First-principles data

diamond (C), substitutional As dopant adjacent to a substitutional N dopant, Cs geometry, charge q = +1
functional: PBEsol at r²SCAN's lattice
mean distance from N to 2 C neighbours (for the defect's N): 1.439 Å